{"formula": "Fe3CoB2 (iron cobalt boride)", "sg": "Fmm2", "case": "Mn incorporated on the Fe sublattice (next to 4 B, 3 Co and 8 Fe), doped with 16.7% manganese and biaxially strained by +1.6% in the (010) plane (tetragonal {110})", "xc": "RPBE", "density of states within about 0.4 eV of the Fermi level [states/eV per atom]": 0.787, "spin polarisation near the Fermi level [%]": -3.64, "net spin moment of the cell [μB]": 11.97, "largest spin moment on one atom [μB]": 1.899}
{"formula": "GaAlNP", "sg": "P3m1", "xc": "SevenNet-0 (machine-learned potential)", "lowest optical phonon at the zone centre (negative if imaginary) [cm⁻¹]": 114.3}